Simulation summary

We ran rVV10 on PbAt2 (space group P63mc, #186) (remark: without LO-TO splitting) and found that its highest phonon wavenumber at q = 0 (without LO–TO splitting) is 106 cm-1. We ran PBEsol on ordered CdS0.4Se0.4Te0.2 (space group Cm, #8) (remark: without LO-TO splitting) and found that its highest phonon wavenumber at q = 0 (without LO–TO splitting) is 273 cm-1.